When HfRu2Cu [P4/mmm] (at 12 GPa) is calculated with AM05, the calculated band gap is 0.00 eV.
We ran HSE06 on Na8Mo2N4SO3 [P1] (at 5 GPa) and found that its calculated band gap is 3.64 eV.
We ran TASK on InGa3Te2Se2 [Cm] (-2% uniaxial strain along [010]) and found that its calculated band gap is 1.43 eV.
When TiMo3Se6Te2 [No. 8] is calculated with vdW-DF-C09, the calculated band gap is 0.00 eV.
When KV2S2O [No. 123] (+1.6% equibiaxial strain in (001)) is calculated with PBEsol, the calculated band gap is 0.00 eV.
When SbAlF6 [R-3] is calculated with HSE06, the calculated band gap is 6.05 eV.
When Cd4S3Se [No. 25] is calculated with r²SCAN+rVV10, the calculated band gap is 0.32 eV.
We ran r2SCAN on Ta2NbW8 [C2/m] and found that its calculated band gap is 0.00 eV.